With RPBE, we obtain for bulk diffusion of La in Rh (remark: the same calculation in r2SCAN missed its lab check) an energy barrier for migration of the pair formed by La on a Rh site and a Rh vacancy of 1.85 eV.